compound & space group & system & theory & remark & result \\
\hline
Ba$_6$S$_5$Te & C2/m & - & r2SCAN meta-GGA & - & lattice constant a 8.010 Å; lattice constant b 13.87 Å; lattice constant c 7.999 Å \\
Cd$_3$O$_2$S & Cc & - & r²SCAN+rVV10 & - & mean electron effective mass 0.08 m_e \\
Ag3Al & P-6m2 & - & AM05 & doubtful: it includes the strain energy of another functional's geometry & formation energy -0.07 eV/atom \\
nickel gallium silicide (Ni$_2$GaSi) & P4/mmm & (110)-oriented surface, slab thickness = 5.9 Å & MS-PBEl & doubtful: it includes the strain energy of another functional's geometry & surface energy 1.14 J/m2 \\
Pb$_6$Se$_5$Te & C2/m & (010)-oriented surface, slab thickness = 19.6 Å & HISS & - & theoretical band gap 0.85 eV \\
intermetallic FeIr$_2$Pd & R-3m & (11-20)-oriented surface, slab thickness = 8.1 Å & DFT (PBEsol) & - & surface energy 2.81 J/m2 \\
Hf4ZrS5Se5 & Cm & As substituting for Se (site 5 of 5), 1 in 10 & vdW-DF-C09 & doubtful: it includes the strain energy of another functional's geometry & substitution energy 2.09 eV \\
LaHBr$_2$ & P6$_3$/mmc & V$_\text{La}^{0}$, 32-site supercell & rev-vdW-DF2 & - & net spin moment of the cell 1.001 μB; largest spin moment on one atom 0.208 μB \\
Ru$_3$Ta$_3$GeSi$_2$ & P-62m & - & DFT (PBEsol) & - & formation energy -0.57 eV/atom \\
orthorhombic BeSiN2 & Pna21 & Mn substituting for Si, 1 in 8 & HSE06 hybrid DFT & - & lattice constant a 5.020 Å; lattice constant b 5.736 Å; lattice constant c 4.654 Å; mean distance from the doped site to its 4 nearest neighbours 1.843 Å; change in volume per atom 1.141 % \\
magnesium tantalum nitride (Mg$_2$TaN$_3$) & - & (100) thin film, film thickness ca. 10 Å, Miller–Bravais indices {11-20} in the hexagonal parent, Cd substitution at the outermost Mg positions & r2SCAN meta-GGA & - & ionization energy 5.06 eV \\
D019 Ir$_3$W & - & Pd$_\text{W}$, 1 in every 6 substituted & GAM & - & density of states within about 0.4 eV of the Fermi level 0.715 states/eV per atom \\
intermetallic Y$_5$Pd$_4$Ga & P4/mmm & V$_\text{Ga}^{0}$, 40-atom supercell, referenced to the pure elements & r2SCAN meta-GGA & - & formation energy 1.57 eV \\
intermetallic FeCoNi$_3$Pt$_3$ & C2/m & - & PBEsol+SOC & - & density of states within about 0.4 eV of the Fermi level 1.214 states/eV per atom; largest spin moment on one atom 3.007 μB; largest orbital moment on one atom, in size 0.105 μB \\
palladium copper germanide (Pd$_6$Cu$_5$Ge) & Cmmm & - & DFT (PBEsol) & - & formation energy -0.25 eV/atom \\
Mg3Sc4Hf & P4/mmm & neutral Sc vacancy (next to 4 Hf, 4 Mg and 4 Sc), 32-atom cell, from the pure elements & r²SCAN+D3(BJ)-ATM & - & formation energy 2.31 eV \\
intermetallic La$_2$ScAg & P4mm & (110)-oriented surface, slab thickness = 20.1 Å & DFT (PBEsol) & - & surface energy 0.90 J/m2 \\
Tl$_6$AsPO$_8$ & P3 & - & DFT (PBEsol) & - & mean electron effective mass 0.42 m_e \\
magnesium nickel bromide (Mg$_2$NiBr$_6$) & C2/m & - & LDA (VWN) & - & net magnetic moment 0.22 μB/atom \\
Zr8Rh & I4/mmm & - & r²SCAN-L & - & density of states within about 0.4 eV of the Fermi level 1.450 states/eV per atom \\
tantalum vanadium silicide (TaVSi) & P-62m & - & SevenNet-l3i5 (machine-learned potential) & - & bulk modulus 203 GPa \\
yttrium rhodium silicide (Y$_2$RhSi$_3$) & P6$_3$/mmc & - & HSEsol & - & density of states within about 0.4 eV of the Fermi level 0.247 states/eV per atom \\
Ca2HfPt7P3 & I-4m2 & - & HSE06 hybrid DFT & - & density of states within about 0.4 eV of the Fermi level 0.258 states/eV per atom \\
iridium nickel silicide (IrNi$_3$Si$_2$) & Pmc2$_1$ & V$_\text{Ir}^{0}$, 24-site supercell & r2SCAN meta-GGA & - & mean outward shift of the defect site's first shell of neighbours -0.031 Å; largest shift of a host atom 0.128 Å \\
MoW$_3$S$_2$Te$_6$ & Pmm2 & Sb$_\text{W}$ (site 3 of 3), 1 in every 6 substituted & HSE06 hybrid DFT & - & theoretical gap between filled and empty levels 0.000 eV \\
AgCu$_3$Si$_2$S$_2$Se$_4$ & P1 & - & DFT (PBEsol) & - & mean electron effective mass 0.13 m_e \\
Na$_2$ZrCl$_6$ (sodium hexachlorozirconate) & R-3 & two-dimensional (2D) nanosheet, 2 monolayers & HSE06+D3(BJ) & - & theoretical smallest direct gap 5.176 eV; hole mass (harmonic mean over directions) 4.687 m_e \\
Bi$_4$GaAl$_3$Cd$_4$Te$_4$ & R3m & - & SevenNet-0 (machine-learned potential) & - & bulk modulus 35 GPa \\
VO (vanadium monoxide) & R-3m & (11-20)-oriented surface, slab thickness = 5.3 Å & DFT (PBEsol) & doubtful & surface energy 1.46 J/m2 \\
GaAl2As3 & Pmn21 & (100) surface, 10.0 Å film & DFT-LDA & - & ionization energy 5.26 eV \\
NaSbS$_2$ (sodium antimony disulfide) & - & (001) thin film, around 11 angstroms thick, outermost sodium swapped out for lithium & r2SCAN meta-GGA & - & ionization energy 5.09 eV \\
β-molybdenum digermanide & - & - & LDA (VWN) & - & density of states within about 0.4 eV of the Fermi level 0.270 states/eV per atom \\